DFT results

GaAlSc6O (F-43m, No. 216) by SevenNet-0 (machine-learned potential) -> compression modulus 110 GPa
Ni7Fe3 (C2/m, No. 12) by GGA-PBEsol -> compression modulus 220 GPa
Mo3Ta3C5N (P2, No. 3) by PET-OMAD-S (machine-learned potential) -> compression modulus 306 GPa
Zn4Ni4Co4Zr3Hf (P-43m, No. 215) by PET-OMat-S (machine-learned potential) -> compression modulus 144 GPa
Mg2SeI2 (P-3m1, No. 164) by LDA -> compression modulus 33 GPa
InTlAg2S4 (I-4, No. 82) by WC -> compression modulus 62 GPa
SnPd3La (Imma, No. 74) by GGA-PBEsol -> compression modulus 103 GPa
Ag4Au5Pt (P4/mmm, No. 123) by GGA-PBEsol -> compression modulus 158 GPa
Al3GaIn2ScN7 (Cm, No. 8) by MACE-MPA-0 (machine-learned potential) -> compression modulus 152 GPa
InAl2Si3C3N3 (P31m, No. 157) by MACE-MPA-0+D3(BJ) (machine-learned potential) -> compression modulus 192 GPa
IrNaS2 (P-3m1, No. 164) by vdW-DF3-opt2 -> compression modulus 78 GPa
Ir10NbZr (C2/m, No. 12) by HSE06 -> compression modulus 339 GPa
AlPdAg7 (Imm2, No. 44) by MACE-MPA-0 (machine-learned potential) -> compression modulus 86 GPa
VHfO4 (C2/m, No. 12) by GGA-PBEsol -> compression modulus 152 GPa
GaPOS3 (P1, No. 1) by MACE-MPA-0 (machine-learned potential) -> compression modulus 20 GPa
Zn2Ni6Pt (C2/m, No. 12) by MACE-MPA-0 (machine-learned potential) -> compression modulus 177 GPa
Cu4MnZr (F-43m, No. 216) by PET-OMat-S (machine-learned potential) -> compression modulus 115 GPa
Bi2GaIn8 (Immm, No. 71) by PET-OMAD-S (machine-learned potential) -> compression modulus 41 GPa
In2Pd3La (P63/mmc, No. 194) by PET-OMAD-S (machine-learned potential) -> compression modulus 98 GPa
Co4PdNi (P-6m2) by EAM (force field) -> compression modulus 174 GPa
zinc blende MgS by PET-OMat-S (machine-learned potential) -> compression modulus 55 GPa; vs experiment: MgS (Fm-3m): bulk modulus 78.9 GPa
Pt3AuSb8 (R-3) by PET-OMat-S (machine-learned potential) -> compression modulus 97 GPa
TiPSe (Immm) by PET-OMAD-S (machine-learned potential) -> compression modulus 108 GPa
Ir3CoCe2B4C2 (C222, No. 21) by MACE-MPA-0 (machine-learned potential) -> compression modulus 198 GPa